Calculated properties

When ZrFe<sub>3</sub>B<sub>2</sub> in No. 191 is calculated with HSE06, the calculated band-gap energy is 0.00 eV.